Compound	System	Functional	Remark	Result
CH3CH2OH* → CH2CH2OH* + H* on Rh(111) precovered with 3.0 CH2CHCH2/nm²	surface cell area 1.01 nm²	rev-vdW-DF2	this method missed its lab check on clean surfaces' barriers	activation barrier from the adsorbed reactant 0.88 eV; reverse activation barrier from the separately adsorbed products 0.67 eV
the reaction MoI4* → MoI3* + I* on Mo(110) precovered with 10.7 O per nm²	1.12 nm² cell	r2SCAN+rVV10//rev-vdW-DF2	the same calculation in rev-vdW-DF2 missed its lab check on clean surfaces' barriers; the layer rearranges into a higher form than its reference, and a lower one may exist; it may split as it lands; the layer has a lower arrangement that the search missed; the saddle has no imaginary mode on a rigid slab	activation barrier from the adsorbed reactant 0.99 eV
the reaction (CH3)2NNH2* → N(CH3)2* + NH2* on Ru(0001) precovered with 3.1 Me-amd per nm²	1.59 nm² cell, Me-amd: N,N'-dimethylacetamidinate	RPBE//rev-vdW-DF2	the barrier may be too high, as the path starts above the reactants' lowest state; the reactant is unbound in this method, so this means little	activation barrier from the adsorbed reactant 1.38 eV